Calculated properties

compound, space group, system, functional, remark, result, measured
C15 NbCr2, -, "Ge_{Cr} defect, 1 in 16", DFT (r2SCAN), -, lattice constant a 6.911 Å; mean distance from the doped site to its 6 nearest neighbours 2.516 Å; change in volume per atom 0.527 %, -
Ba2IrNiO6, "Fm-3m, no. 225", -, DFT (r2SCAN), -, lattice constant a 8.047 Å, -
antiperovskite Ti3InN, -, -, DFT-PBEsol, -, lattice constant a 4.149 Å, a = 4.19 Å (perovskite)
RhNiCu6, "P4/mmm, no. 123", -, DFT (r2SCAN), -, lattice constant a 3.593 Å; lattice constant c 7.215 Å, -
Te2As2S, "P-1, no. 2", -, r2SCAN+D3(BJ), -, lattice constant a 5.871 Å; lattice constant b 6.886 Å; lattice constant c 7.951 Å; density 5.145 g/cm³; mean distance to the nearest neighbour 2.441 Å; mean spacing of the layers 7.390 Å, -
Cd4Hg3SeTe6, "P1, no. 1", -, hybrid DFT (HSE06), -, lattice constant a 4.608 Å; lattice constant b 10.27 Å; lattice constant c 11.27 Å, -
Ag, "Im-3m, no. 229", -, DFT (r2SCAN), -, lattice constant a 3.267 Å; density 10.27 g/cm³; mean distance to the nearest neighbour 2.830 Å; mean distance from Ag to its 8 nearest neighbours 2.830 Å, "Ag (cubic close-packed, Fm-3m): density 10.5 g/cm³"
HfSn4Se10, "P-3m1, no. 164", -, HSE06+D3, -, lattice constant a 3.797 Å; lattice constant c 31.75 Å, -
La2RuAgC, "P4/mmm, no. 123", -, DFT (r2SCAN), -, lattice constant a 5.357 Å; lattice constant c 3.900 Å, -
Pb3Sn2Se2Te3, "R3m, no. 160", "Cl_{Se} defect (next to 6 Pb), 25% Cl", DFT (r2SCAN), -, lattice constant a 4.517 Å; lattice constant c 54.35 Å; mean distance from the doped site to its 6 nearest neighbours 3.215 Å; change in volume per atom 1.181 %, -
FeIrCo4, Pmmm, "Al substituting for Fe, 1 in 6", DFT-PBEsol, not the ground state, lattice constant a 2.555 Å; lattice constant b 3.479 Å; lattice constant c 7.546 Å; mean distance from the doped site to its 12 nearest neighbours 2.517 Å; change in volume per atom 0.141 %, -
In2B5N7, "Cm, no. 8", "Cd_{In} defect (site 2 of 2), 16.7% Cd", DFT (r2SCAN), -, lattice constant a 14.22 Å; lattice constant b 2.679 Å; lattice constant c 6.628 Å; mean distance from the doped site to its 4 nearest neighbours 2.249 Å; change in volume per atom 0.123 %, -
Pd5Ag3, "Fmmm, no. 69", -, DFT-PBEsol, -, lattice constant a 5.530 Å; lattice constant b 7.991 Å; lattice constant c 11.04 Å; density 11.65 g/cm³; mean distance to the nearest neighbour 2.741 Å; mean distance from Pd to its 12 nearest neighbours 2.782 Å, -
V2Rh3, "Immm, no. 71", -, DFT (r2SCAN), -, lattice constant a 2.729 Å; lattice constant b 3.555 Å; lattice constant c 13.95 Å; density 10.07 g/cm³; mean distance to the nearest neighbour 2.579 Å; shortest distance between two atoms 2.553 Å, -
LaNiGa, P63/mmc, -, DFT (r2SCAN), -, lattice constant a 4.267 Å; lattice constant c 8.108 Å; density 6.944 g/cm³; mean distance to the nearest neighbour 2.706 Å; shortest distance between two atoms 2.464 Å, -
Re3Ru, "Imm2, no. 44", -, DFT (r2SCAN), -, lattice constant a 2.739 Å; lattice constant b 8.795 Å; lattice constant c 4.782 Å; density 19.02 g/cm³; mean distance to the nearest neighbour 2.689 Å; shortest distance between two atoms 2.686 Å, -